With r2SCAN+rVV10, we obtain for triclinic C7H5Cl2FN2O3 in No. 2 a bulk modulus K of 15 GPa. With r²SCAN, we obtain for TiIr2 in Cmmm a bulk modulus K of 287 GPa. With r²SCAN, we obtain for K2BiF5 in Pnma a bulk modulus K of 30 GPa. With r²SCAN, we obtain for Sr2Pd2Zn in C2/c a bulk modulus K of 54 GPa.